Computed values

## CaPdGa3 (Cmcm)
r²SCAN results
phonon-limited resistivity at 300 K: 21 μΩ cm

## Sr2ZnGaS (R3m)
PBEsol results
phonon-limited resistivity at 300 K: 38 μΩ cm